First-principles data

Task: estimate the HSE12s result for an ultrathin sheet of monoclinic Mo<sub>2</sub>NbS<sub>2</sub>Se<sub>4</sub> [No. 8] (1 monolayer).
Answer: density of states N(E) averaged over approximately E<sub>F</sub> ± 0.2 eV 0.394 states/eV per atom

Q: What does GGA-PBEsol give for the point defect Bi<sub>Sn</sub> (site 1 of 3) in orthorhombic Sn<sub>4</sub>Zn<sub>3</sub>CuBa<sub>2</sub> [No. 21] (1/12 substitution)?
A: The substitution energy is 0.20 eV.

Q: What does HSE give for the point defect Cr<sub>Cu</sub> in tetragonal copper zinc tin selenide [No. 121] (1/8 substitution) (remark: doubtful: it includes the strain energy of another functional's geometry)?
A: The substitution energy is 0.35 eV.

Q: What does HSE give for a neutral N interstitial in YNi4In [F-43m] (24-atom cell, from the pure elements) (remark: doubtful: it includes the strain energy of another functional's geometry)?
A: The formation enthalpy is 0.94 eV.

Task: estimate the r²SCAN result for the (110) face of cubic GaNiCoTi [No. 216] (d<sub>slab</sub> = 4.1 Å).
Answer: workfunction 4.21 eV

Q: What does DFT-LDA give for LaZr2Sn [Cmcm]?
A: The density of states N(E) averaged over approximately E<sub>F</sub> ± 0.2 eV is 1.224 states/eV per atom.

Task: estimate the HSE result for the point defect Ga<sub>Zn</sub> (site 1 of 2) in orthorhombic ordered Mg<sub>0.5</sub>Zn<sub>0.5</sub>O [No. 51] (1/8 substitution).
Answer: substitution energy 1.86 eV

Q: What does vdW-DF-C09 give for monoclinic CuAuK<sub>4</sub>As<sub>2</sub> [No. 12]?
A: The electron effective mass m* is 0.36 m_e.

Task: estimate the HSE result for the (100) face of tetragonal CuYOSe [No. 129] (d<sub>slab</sub> = 3.8 Å).
Answer: γ<sub>surf</sub> 0.66 J m-2

Task: estimate the GGA-PBEsol result for the (11-20) surface of In2Ga2PSb3 [P3m1] (8.7 Å film).
Answer: γ<sub>surf</sub> 0.42 J m-2

Q: What does optB88-vdW give for D022 vanadium trialuminide [No. 139]?
A: The density of states N(E) averaged over approximately E<sub>F</sub> ± 0.4 eV is 0.288 states/eV per atom.

Task: estimate the GGA-PBEsol result for the neutral point defect Cr<sub>Al</sub> in tetragonal AlPt<sub>2</sub>Cr [No. 123] (32 atoms per supercell, pure elements as reference) (remark: doubtful).
Answer: formation enthalpy 0.91 eV